DFT results

When gaseous SiF2(NMe2) (name: (dimethylamido)difluorosilicon) is calculated with B2GP-PLYP-D3(BJ)//ωB97X-D3(BJ) (remark: not checked against measurements), the vertical ionization energy is 8.19 eV, the AIE is 7.05 eV, the electron affinity at the fixed neutral geometry is 0.79 eV, the EA_ad is 1.66 eV and the anion VDE is 2.57 eV.
When gaseous Al(EtCp)Me (name: (ethylcyclopentadienyl)(methyl)aluminium) is calculated with r²SCAN-D4//ωB97X-D3(BJ) (remark: not checked against measurements), the vertical ionization energy is 6.07 eV, the AIE is 4.98 eV, the electron affinity at the fixed neutral geometry is 0.13 eV, the EA_ad (rearranged anion structure) is 0.84 eV and the VDE of the rearranged anion is 1.75 eV.
We ran CCSD(T)//ωB97X-D3(BJ) on gaseous ZrF(OH)3 (name: fluorotrihydroxozirconium) (remark: not checked against measurements) and found that its vertical ionization energy is 11.63 eV and its AIE is 10.97 eV.
When gaseous TiF4(NH3) (name: amminetetrafluorotitanium) is calculated with ωB97M-V//ωB97X-D3(BJ) (remark: not checked against measurements), the vertical ionization energy is 12.74 eV, the adiabatic ionization potential (cation consists of loosely bound fragments) is 10.35 eV, the electron affinity at the fixed neutral geometry is 0.23 eV, the EA_ad is 1.24 eV and the anion VDE is 2.13 eV.
When gaseous AlMe(SMe) (name: (methanethiolato)(methyl)aluminium) is calculated with B2GP-PLYP-D3(BJ)//ωB97X-D3(BJ) (remark: not checked against measurements), the vertical ionization energy is 7.26 eV, the AIE is 6.45 eV, the electron affinity at the fixed neutral geometry is 0.93 eV, the EA_ad is 1.32 eV and the anion VDE is 1.61 eV.
We ran ωB97M-V//ωB97X-D3(BJ) on gaseous SiF3(OEt) (name: ethoxytrifluorosilane) (remark: not checked against measurements) and found that its vertical ionization energy is 11.71 eV and its AIE is 10.75 eV.
When gaseous Bi(OMe)2 (name: dimethoxobismuth) is calculated with CCSD(T)//ωB97X-D3(BJ) (remark: not checked against measurements), the vertical ionization energy is 7.51 eV, the AIE is 7.08 eV, the electron affinity at the fixed neutral geometry is 1.21 eV, the EA_ad is 1.53 eV and the anion VDE is 1.58 eV.
We ran ωB97M-V//ωB97X-D3(BJ) on gaseous MoCl4I (name: tetrachloroiodomolybdenum) (remark: not checked against measurements; unsure, as CCSD(T) disagrees) and found that its vertical ionization energy is 9.30 eV.
When gaseous Co(SiH3)(CO) (name: carbonyl(silyl)cobalt) is calculated with ωB97M-V//ωB97X-D3(BJ) (remark: not checked against measurements; spin-contaminated), the vertical ionization energy is 8.64 eV, the AIE is 7.52 eV and the electron affinity at the fixed neutral geometry is 1.02 eV.
When gaseous MoO2Cl(NEtMe) (name: chloro(ethylmethylamido)dioxomolybdenum) is calculated with PBE0-D3(BJ)//ωB97X-D3(BJ) (remark: not checked against measurements), the vertical ionization energy is 9.34 eV, the electron affinity at the fixed neutral geometry is 0.66 eV, the EA_ad is 1.61 eV and the anion VDE is 2.54 eV.
When gaseous BiF3 (name: bismuth trifluoride) is calculated with ωB97M-V//ωB97X-D3(BJ) (remark: not checked against measurements), the vertical ionization energy is 12.65 eV, the AIE is 12.48 eV, the electron affinity at the fixed neutral geometry is 0.70 eV, the EA_ad is 1.56 eV and the anion VDE is 3.42 eV.
When gaseous GaH3(SMe2) (name: (dimethyl sulfide)trihydridogallium) is calculated with PBE0-D3(BJ)//ωB97X-D3(BJ) (remark: not checked against measurements), the vertical ionization energy is 9.57 eV.